Calculated properties

transition-state theory on PBE0-D3(BJ) predicts that the gas-phase reaction La(iPr)3 → LaH(iPr)2 + propene (remark: not checked against measurements; the saddle lies below the separated products) has a lg(k∞/s⁻¹) at T = 200 °C of 5.2, a lg(k∞/s⁻¹) at T = 300 °C of 6.6 and a lg(k∞/s⁻¹) at T = 400 °C of 7.7.
transition-state theory on ωB97M(2)//PBE0-D3(BJ) gives the gas-phase reaction Hf(nPr)(OMe)3 → HfH(OMe)3 + propene (remark: not checked against measurements) a lg(k∞/s⁻¹) at T = 200 °C of -2.9, a lg(k∞/s⁻¹) at T = 300 °C of -0.1 and a lg(k∞/s⁻¹) at T = 400 °C of 1.9.
transition-state theory on r2SCAN-D4//PBE0-D3(BJ) predicts that the gas-phase reaction GaH2(OSiMe3) → GaH + SiMe3(OH) (remark: not checked against measurements) has a lg(k∞/s⁻¹) at T = 200 °C of -10.9, a lg(k∞/s⁻¹) at T = 300 °C of -6.6 and a lg(k∞/s⁻¹) at T = 400 °C of -3.5.
transition-state theory on PBE0-D3(BJ) gives the gas-phase reaction GaH2(NHMe) → GaH3 + HN=CH2 (remark: not checked against measurements; the saddle lies below the separated products) a lg(k∞/s⁻¹) at T = 200 °C of -4.7, a lg(k∞/s⁻¹) at T = 300 °C of -1.6 and a lg(k∞/s⁻¹) at T = 400 °C of 0.6.
transition-state theory on r2SCAN-D4//PBE0-D3(BJ) gives the gas-phase reaction AlMe2(NHMe) → AlHMe2 + HN=CH2 (remark: not checked against measurements; the saddle lies below the separated products) a lg(k∞/s⁻¹) at T = 200 °C of -5.3, a lg(k∞/s⁻¹) at T = 300 °C of -1.5 and a lg(k∞/s⁻¹) at T = 400 °C of 0.7.
transition-state theory on PBE0-D3(BJ) predicts that the gas-phase reaction TaF4(OEt) → TaHF4 + MeCHO (remark: not checked against measurements; the saddle lies below the separated products) has a lg(k∞/s⁻¹) at T = 200 °C of -8.6, a lg(k∞/s⁻¹) at T = 300 °C of -4.8 and a lg(k∞/s⁻¹) at T = 400 °C of -2.1.
transition-state theory on CCSD(T)//PBE0-D3(BJ) gives the gas-phase reaction InH2(NHtBu) → InH + tBuNH2 (remark: not checked against measurements) a lg(k∞/s⁻¹) at T = 200 °C of -7.7, a lg(k∞/s⁻¹) at T = 300 °C of -4.0 and a lg(k∞/s⁻¹) at T = 400 °C of -1.4.
transition-state theory on ωB97M-V//PBE0-D3(BJ) gives the gas-phase reaction Cu(NEt2) → CuH + EtN=CHMe (remark: not checked against measurements) a lg(k∞/s⁻¹) at T = 200 °C of -1.7, a lg(k∞/s⁻¹) at T = 300 °C of 0.9 and a lg(k∞/s⁻¹) at T = 400 °C of 2.8.